DFT results

Compound  Space group  Theory  E_surf [J m-2]
Mn2Fe2Co (02-21)  R-3m, No. 166  DFT-r2SCAN  2.09